Calculated properties

## gas-phase fragmentation pathway [RuI]⁻ → [I]⁻ + Ru
ωB97M-V//ωB97X-D3(BJ) results
remark: not checked against measurements; an atom's spin-orbit lowering may be too small
dissociation energy at 0 K: 1.25 eV

## wurtzite ZnO (P63mc), vacancy of Zn, charge +1, spin 3/2, about C3v symmetry, nucleus: O with 3 Zn at 1.91 Å, 3.41 Å from the atom with the most spin
r2SCAN on HSE06 geometries results
quadrupole coupling eQVzz/h of ¹⁷O: -0.20 MHz
net spin on the atom (in its Voronoi cell): 0.206 electrons

## single He atom on a freestanding 1H-MoS2 monolayer with one S vacancy in the top surface
transition-state theory on HSE06-D3(BJ) on r2SCAN+rVV10 geometries results
remark: not checked against measurements; rough, by a factor of ten or more; no tunnelling
log10 of the rate of crossing the barrier through the sheet in s⁻¹ (per opening, from the gas at 1 bar, 25 °C): -81.2
log10 of the rate of crossing the barrier through the sheet in s⁻¹ (per opening, from the gas at 1 bar, 400 °C): -32.3

## CH3C(CH3)NCH_ads → CH3C(CH2)NCH_ads + H_ads on silicon-terminated CoSi2(111)
harmonic transition-state theory on r2SCAN+rVV10//rev-vdW-DF2 results
remark: the same calculation in rev-vdW-DF2 missed its lab check on barriers
log10 of the forward rate constant in s⁻¹ (200 °C): 3.2
log10 of the forward rate constant in s⁻¹ (300 °C): 4.9
log10 of the forward rate constant in s⁻¹ (400 °C): 6.0
log10 of the backward rate constant in s⁻¹ (300 °C, per site at unit coverages): 5.7

## one Ag atom on free-standing monolayer 1H-MoS2 with two neighbouring S vacancies in the upper face, where it lands from above
r2SCAN+rVV10 results
Bader charge of Ag: 0.12 e
Hirshfeld moment of Ag: 0.04 μB
net spin moment: 1 μB
shortest Ag-Mo distance: 2.80 Å

## monoclinic P21/c phase of ZrO2 with 6.25% of its cations replaced by La, one adjacent cation plane after another along the c axis of the polar phase, and 1.56% of its O atoms removed for charge neutrality, σ = 0, Zr30La2O63 supercell
DFT-LDA results
remark: not checked against measurements
shortest edge of the pseudocubic cell: 5.126 Å
middle edge of the pseudocubic cell: 5.210 Å
longest edge of the pseudocubic cell: 5.258 Å

## Si, C_i–C_Si complex, charge -1, spin 1/2, about C2v symmetry, nucleus: Si with 1 C at 1.89 Å and 3 Si at 2.35 to 2.42 Å, 1.89 Å from the atom with the most spin, mean of 2 alike
DD-PBE0 on HSE06 geometries results
remark: the isotropic part lacks core polarization
isotropic ²⁹Si hyperfine coupling a: 27.1 MHz
axial ²⁹Si hyperfine coupling b (A∥ = a + 2b): -0.52 MHz

## [Fe(H2O)6]³⁺(aq) + C4H4O4²⁻(aq) ⇌ [Fe(C4H5O4)(OH)(H2O)4]⁺(aq) + H2O, ligand, in any protonation state: succinate
PBE0-D3(BJ)/SMD//B3LYP-D4 with no outer waters results
remark: the same calculation in ωB97M-V/SMD missed its lab check; the method's mean absolute error on like measurements is 8.8 log units
log10 of the binding constant at 25 °C: 28.1